First-principles data

r²SCAN+rVV10 predicts that CH$_3$NH$_3$InI$_3$ [Pm] has an absorption cross section per unit volume of a small sphere in water from 400 to 700 nm of 5.1 μm²/μm³ and an absorption cross section per unit volume of a small sphere in water from 700 to 1350 nm of 17 μm²/μm³.

r²SCAN+rVV10 gives Cs3 Ga1 Te4 [Imm2] an absorptive part ε$_2$ of the interband dielectric function averaged from 800 to 2500 nm of 1.3.

r²SCAN+rVV10 predicts that TlYOSe [P4/nmm] has a minimum Y–O interatomic distance of 2.21 Å and a minimum Tl–Se interatomic distance of 3.19 Å.

r²SCAN gives B4 Mo1 Y1 [Pbam] an energy separation between the two highest valence bands of 0.00 eV.

r²SCAN gives C2 Cu1 Th2 [I4/mmm] a DOS at E$_F$ with SOC of 0.40 per eV per atom.

r²SCAN+rVV10 predicts that Sc1 Se4 Y2 [Imma] has an elastic constant C$_{44}$ of 36.0 GPa, an elastic constant C$_{55}$ of 33.7 GPa and an elastic constant C$_{66}$ of 53.9 GPa.

r²SCAN predicts that Rh4PdGa5 [P4/mmm] has a bulk modulus B$_0$ of 195 GPa.

r²SCAN+U gives La2MnCrO6 [P21/c] (remark: elastically unstable) an elastic constant C$_{44}$ of 89.9 GPa, an elastic constant C$_{55}$ of 92.9 GPa, an elastic constant C$_{66}$ of -69.8 GPa, an elastic constant C$_{15}$ of -13.4 GPa, an elastic constant C$_{25}$ of 3.6 GPa and an elastic constant C$_{35}$ of 0.6 GPa.